{"formula": "Si-terminated TaSi₂(101̄2) with F at the transition state for inward diffusion", "case": "1.0 F/nm², most stable surface site ↔ most stable subsurface site within the top 2.15 Å", "xc": "rev-vdW-DF2", "vibrational frequency of F in the fixed host (lower of two modes across the path) [cm⁻¹]": 263, "vibrational frequency of F in the fixed host (higher of two modes across the path) [cm⁻¹]": 457}